First-principles data

TiPtSi in Pnma, Nb substituting for Ti, 1 in 8 | HSE06 hybrid DFT | substitution energy E_sub: 0.5 eV
Cl6 In1 Ti1 Tl2 in R3̄, point defect Mn_Ti, substituted fraction x = 1/4 | r2SCAN meta-GGA | substitution energy E_sub: 1.4 eV
Sr4Hf3TiO12 in P-1, N substituting for O (site 5 of 6), 1 in 24 | r2SCAN meta-GGA (remark: doubtful: it includes the strain energy of another functional's geometry) | substitution energy E_sub: 5.6 eV
ordered chalcopyrite zinc tin phosphide, point defect Cu_Zn, substituted fraction x = 1/8 | r2SCAN-L (remark: doubtful: it includes the strain energy of another functional's geometry) | substitution energy E_sub: 1.0 eV
CaHf4S8 in R-3m, Cr substituting for Hf (site 1 of 2), 1 in 8 | MACE-MPA-0 (machine-learned potential) | substitution energy E_sub: 2.3 eV
S4 Se2 Sn3 in P3m1, point defect Sb_Se (site 1 of 2), substituted fraction x = 1/14 | DFT-LDA (remark: doubtful: it includes the strain energy of another functional's geometry) | substitution energy E_sub: 1.8 eV
Pt2 Te1 in C2/m, point defect Pb_Pt (8-fold site), substituted fraction x = 1/24 | HSE06 hybrid DFT (remark: doubtful) | substitution energy E_sub: 0.9 eV
Al1 Ga4 In3 N8 in R3m, point defect Hg_In (site 2 of 3), substituted fraction x = 1/9 | PET-OMat-S+D3(BJ) (machine-learned potential) | substitution energy E_sub: 3.0 eV